Co3Mo2Al in P4/mmm, tetragonal was studied in LDA (remark: doubtful: it includes the strain energy of another functional's geometry), where its E_f equals -0.26 eV/atom.